Calculated properties

GFN1-xTB (tight binding) run on Ga2AlP2As (P3m1), +1% uniaxial strain along [1-100] finished: E(ε) − E(0) = 0.614 meV atom⁻¹, uniaxial tensile stress (negative in compression) = 0.904 GPa
DFT-PBEsol run on Co₄SiGe₃ (R3), ε_biax = +2% in the (0001) plane, all other strains zero finished: E(ε) − E(0) = 12.39 meV atom⁻¹, average of the two in-plane principal stresses (tension taken as positive) = 8.245 GPa
DFT-PBEsol run on HfO2, sheet, +2.4% biaxial strain in its plane finished: E(ε) − E(0) = 21.45 meV atom⁻¹, average in-plane stress (tensile positive) = 4.562 N/m
PET-OMAD-S (machine-learned potential) run on W₂TiRuO₈ (Pm), under biaxial strain of +0.5% in the (001) plane finished: E(ε) − E(0) = 0.491 meV atom⁻¹, average of the two in-plane principal stresses (tension taken as positive) = 1.324 GPa
DFT-PBEsol run on Cd4HgSe2Te3 (Imm2), +0.5% biaxial strain in the (100) plane finished: E(ε) − E(0) = 0.253 meV atom⁻¹, average of the two in-plane principal stresses (tension taken as positive) = 0.346 GPa
DFT (LDA) run on CsTlF₃ (Fm3̄m), ε_biax = +2% in the (001) plane, all other strains zero finished: E(ε) − E(0) = 4.034 meV atom⁻¹, average of the two in-plane principal stresses (tension taken as positive) = 1.995 GPa
PBE+D3(BJ) run on Be₃CS (P3m1), ε_biax = -3.6% in the (0001) plane, all other strains zero finished: E(ε) − E(0) = 33.92 meV atom⁻¹, average of the two in-plane principal stresses (tension taken as positive) = -15.85 GPa
MACE-MPA-0 (machine-learned potential) run on Fe₃Co₄Ni₅ (P2/m), +1.5% shear deformation between [001] and [010] finished: E(ε) − E(0) = 1.040 meV atom⁻¹, shearing stress = 1.981 GPa
rev-vdW-DF2 run on SnGeO4 (Cmmm), +3% biaxial strain in the (001) plane finished: E(ε) − E(0) = 16.38 meV atom⁻¹, average of the two in-plane principal stresses (tension taken as positive) = 7.258 GPa
rigid-ion Morse (force field) run on SnGe2SiO8 (Cmm2), +1% biaxial strain in the (001) plane finished: E(ε) − E(0) = 2.890 meV atom⁻¹, average of the two in-plane principal stresses (tension taken as positive) = 4.651 GPa
MACE-MPA-0 (machine-learned potential) run on TiW (Cmmm), under biaxial strain of -3% in the (001) plane finished: E(ε) − E(0) = 33.49 meV atom⁻¹, average of the two in-plane principal stresses (tension taken as positive) = -11.91 GPa
PBE+D3(BJ) run on Ta₄S₃Se₅ (Pm), under biaxial strain of -0.5% in the (001) plane finished: E(ε) − E(0) = 0.972 meV atom⁻¹, average of the two in-plane principal stresses (tension taken as positive) = -1.160 GPa
DFT-PBE run on SnGe₄Si (Imm2), under biaxial strain of -1% in the (001) plane (remark: doubtful) finished: E(ε) − E(0) = 1.636 meV atom⁻¹
SevenNet-l3i5+D3(BJ) (machine-learned potential) run on InAl₃As₄ (Amm2), under biaxial strain of -1% in the (010) plane finished: E(ε) − E(0) = 1.744 meV atom⁻¹, average of the two in-plane principal stresses (tension taken as positive) = -1.155 GPa
Stillinger-Weber (force field) run on Cd₅STe₄ (R3m), +0.8% uniaxial deformation along [112̄0] finished: E(ε) − E(0) = 0.380 meV atom⁻¹, uniaxial tensile stress (negative in compression) = 0.477 GPa
PET-MAD-S 1.6 (machine-learned potential) run on ZrMoN₂ (C2/m), under biaxial strain of -0.8% in the (001) plane finished: E(ε) − E(0) = 1.664 meV atom⁻¹, average of the two in-plane principal stresses (tension taken as positive) = -2.997 GPa
PET-OMAD-S+D3(BJ) (machine-learned potential) run on wurtzite CuCl (P63mc), +1.6% uniaxial strain along [1-100] finished: E(ε) − E(0) = 0.193 meV atom⁻¹, uniaxial tensile stress (negative in compression) = 0.235 GPa
SevenNet-0 (machine-learned potential) run on Mn₃Fe₃Ga₂ (Amm2), under biaxial strain of +1.5% in the (010) plane finished: E(ε) − E(0) = 2.946 meV atom⁻¹, average of the two in-plane principal stresses (tension taken as positive) = 2.580 GPa
MACE-MPA-0 (machine-learned potential) run on Pb₂SSe (P2₁/m), -1.2% uniaxial deformation along [001] finished: E(ε) − E(0) = 0.512 meV atom⁻¹, uniaxial tensile stress (negative in compression) = -0.469 GPa
PET-MAD-S 1.6 (machine-learned potential) run on Ti₃Ta₃Al₂C₄ (P3̄m1), +3% shear deformation between [11̄00] and [0001] finished: E(ε) − E(0) = 5.366 meV atom⁻¹, shearing stress = 4.406 GPa
PET-OMat-S (machine-learned potential) run on Zr₃CN (R3c), under biaxial strain of +2.4% in the (0001) plane finished: E(ε) − E(0) = 17.68 meV atom⁻¹, average of the two in-plane principal stresses (tension taken as positive) = 7.793 GPa
MS2 run on Ge₇Si (Cmm2), under biaxial strain of -1% in the (001) plane finished: E(ε) − E(0) = 2.687 meV atom⁻¹, average of the two in-plane principal stresses (tension taken as positive) = -1.898 GPa
PET-OMat-S (machine-learned potential) run on Mn₃PtN (R3̄m), under biaxial strain of +1% in the (101̄0) plane finished: E(ε) − E(0) = 2.493 meV atom⁻¹, average of the two in-plane principal stresses (tension taken as positive) = 3.074 GPa
PET-OMAD-S (machine-learned potential) run on TaVP₂ (C2), under biaxial strain of +0.5% in the (001) plane finished: E(ε) − E(0) = 0.962 meV atom⁻¹, average of the two in-plane principal stresses (tension taken as positive) = 2.132 GPa
rigid-ion Morse (force field) run on Si₂GeO₆ (C2), under biaxial strain of +0.8% in the (001) plane finished: E(ε) − E(0) = 0.393 meV atom⁻¹, average of the two in-plane principal stresses (tension taken as positive) = 0.586 GPa
PET-OMat-S (machine-learned potential) run on Si₇C₆Ge (Imm2), +1.6% uniaxial deformation along [001] finished: E(ε) − E(0) = 2.337 meV atom⁻¹, uniaxial tensile stress (negative in compression) = 4.195 GPa
DFT-PBEsol run on CsRbBi₂F₈ (P2/m), under biaxial strain of +0.5% in the (010) plane finished: E(ε) − E(0) = 0.231 meV atom⁻¹, average of the two in-plane principal stresses (tension taken as positive) = 0.356 GPa
SevenNet-0+D3(BJ) (machine-learned potential) run on orthorhombic tridymite (silica) (C222₁), +1.5% uniaxial deformation along [010] finished: E(ε) − E(0) = 0.759 meV atom⁻¹, uniaxial tensile stress (negative in compression) = 1.129 GPa
MACE-MPA-0 (machine-learned potential) run on ilmenite-type zinc metasilicate (R3̄), +0.75% uniaxial deformation along [11̄00] finished: E(ε) − E(0) = 0.434 meV atom⁻¹, uniaxial tensile stress (negative in compression) = 1.971 GPa
DFT-PBE run on Al₅P₃As₂ (R3m), +1% uniaxial deformation along [0001] finished: E(ε) − E(0) = 0.927 meV atom⁻¹, uniaxial tensile stress (negative in compression) = 1.358 GPa
PET-MAD-S 1.6 (machine-learned potential) run on anti-CdCl2-type caesium oxide, under biaxial strain of -1.2% in the (0001) plane (remark: doubtful: it relaxed to a cell whose proportions differ from the given one's by over 8%) finished: E(ε) − E(0) = 0.452 meV atom⁻¹, average of the two in-plane principal stresses (tension taken as positive) = -0.182 GPa
SevenNet-0 (machine-learned potential) run on Sb₂SeTe₂, sheet, uniaxial strain εxx = +0.75%, x ∥ shortest lattice vector finished: E(ε) − E(0) = 0.149 meV atom⁻¹, uniaxial membrane stress (negative in compression) = 0.218 N/m